At the G0W0 from r²SCAN level, NaBa$_2$Cu$_3$S$_5$ (C2/m) (r2SCAN-optimized structure) shows a calculated band-gap energy of 2.03 eV.
At the r2SCAN level, AcHfIrO$_6$ (P312) shows an electric field gradient V$_{zz}$ at Hf of 11.8 ×10²¹ V/m², a magnitude of C$_Q$(Hf) of 962 MHz and a max. NQR freq. (Hf) of 198 MHz.
According to r²SCAN+rVV10 shifted to the HSE06 gap, K$_3$NaCe$_3$S$_8$ (R$\bar{3}$m) has a lowest photon energy with direct absorption coefficient α$_{dir}$ ≥ 10 μm⁻¹ of 2.53 eV.
At the DD-RSH-CAM level, an antimony antisite on the arsenic site (Sb$_{As}$) in ordered Ca$_3$SbAs$_{0.5}$P$_{0.5}$ (P2$_1$/c) shows a charge-state transition level (2+/1+) referenced to the VBM of 0.07 eV, a charge-state transition level (2+/1+) under the CBM of 1.81 eV, a charge-state transition level (1+/0) referenced to the VBM of 0.13 eV and a charge-state transition level (1+/0) under the CBM of 1.75 eV.
At the r2SCAN level, ordered BeSiAs$_{1.5}$P$_{0.5}$ (C2) shows a one-dimensional rms displacement of Be atoms at 298 K of 0.088 Å, a one-dimensional rms displacement of Si atoms at 298 K of 0.074 Å, a one-dimensional rms displacement of As atoms at 298 K of 0.072 Å and a one-dimensional rms displacement of P atoms at 298 K of 0.073 Å.
According to r²SCAN + spin-orbit coupling, p-type transport in BiSb$_3$Te$_6$ (Cm) (remark: The undoped crystal's own electrons and holes change the coefficient by 10 μV/K or more up to 10¹⁸ per cm³ at 300 K, up to 10¹⁹ at 600 K and up to 10²⁰ at 900 K, and the second set's often at heavier doping and lower temperature too. Those values hang on the gap, and on giving electrons and holes the same relaxation time. r2SCAN usually makes a gap too narrow. HSE06 gives these bands a gap of 0.12 eV) has a thermoelectric power (TEP) at 900 K with doping of 1e+21 per cubic centimetre of 90 μV/K.
At the r²SCAN with HSE06 band edges level, InGaP$_2$(001) contacted by AgZn (remark: this method failed its lab check) shows an electron Schottky barrier of 0.92 eV and a hole Schottky barrier of 0.81 eV.
According to r2SCAN, Pd$_6$PtAg (P4/mmm) has a magnon stiffness of 724 meV Å² and an exchange stiffness of 5.8 pJ/m.
According to r²SCAN + spin-orbit coupling, Hf$_2$Co$_2$Ir (P4/mbm) has an orbital moment per Co atom (M ∥ c) of 0.052 μ_B.
At the r²SCAN+rVV10 level, TaAu$_3$Po$_4$ (P$\bar{4}$3m) shows an electric field gradient V$_{zz}$ at Au of -12.7 ×10²¹ V/m², an asymmetry parameter of the electric field gradient at Au of 0.00, a magnitude of C$_Q$(Au) of 167 MHz and a max. NQR freq. (Au) of 83.7 MHz.
According to r²SCAN+rVV10, Mn$_2$IrS$_6$ (P$\bar{1}$) has an electric field gradient V$_{zz}$ at Ir of -26.7 ×10²¹ V/m², an asymmetry parameter of the electric field gradient at Ir of 0.35, a magnitude of C$_Q$(Ir) of 526 MHz and a max. NQR freq. (Ir) of 268 MHz.
At the r2SCAN level, MoPt$_2$Cu (P4/mmm) shows an electric field gradient V$_{zz}$ at Mo of 0.04 ×10²¹ V/m², an electric field gradient V$_{zz}$ at Pt of 3.48 ×10²¹ V/m² and an asymmetry parameter of the electric field gradient at Pt of 0.00.